DFT results

compound; system; functional; remark; result
rhombohedral Al2O3(01-12)/rhombohedral CdCN2(01-12) interface; -; r2SCAN+rVV10; -; "work of interfacial separation 1.04 J/m²; minimum atom–atom distance between film and substrate 1.98 Å; interface dipole barrier 1.00 eV"
La3In on CdSe(000-1); -; r2SCAN with HSE06 band edges; this method failed its lab check; "barrier height ΦBn -0.37 eV; barrier height ΦBp 1.79 eV"
Si(001)/ZrSi2(010) heterointerface with In atoms occupying Si sites; impurity sheet density 0.42×10¹⁴ cm⁻²; r2SCAN meta-GGA; "the contact is strongly strained; an idealized interface; this method failed its lab check"; "dopant segregation energy (interface minus Si bulk) -0.92 eV; interfacial segregation energy relative to bulk ZrSi2 0.34 eV"
TaIr3/AlAs(001) interface; -; r2SCAN meta-GGA; -; specific interfacial energy 1.16 J/m²
tetragonal SrMoO4(001) grown on cubic NaCl(100); -; r2SCAN+rVV10 with HSE06 band edges; -; "valence band discontinuity ΔEv (positive if higher in SrMoO4) 0.02 eV; conduction band discontinuity ΔEc (positive if higher in SrMoO4) -1.49 eV"
MgF2(100) (rutile structure)/Ru(0001) interface; -; r2SCAN+rVV10; this method failed a lab check: a work of adhesion's change between two substrates; "work of separation (WoS) 0.50 J/m²; effective work of adhesion min(W_sep, 2γ_metal) 0.50 J/m²; contact angle (CA) 148 °"
crystalline NbTi on amorphous ZrO2 with 7 O/nm² between them; -; r2SCAN meta-GGA; a learned potential made the glass; "metal work function after separation from the dielectric 4.249 eV; unrelaxed work of adhesion 2.837 J/m²"
amorphous Sc0.8Ti0.2O1.6–InP interface; -; r2SCAN meta-GGA; "a learned potential made the glass; this method failed its lab check"; "dielectric layer mass density 3.594 g/cc; high-frequency dielectric constant of the insulator 4.290"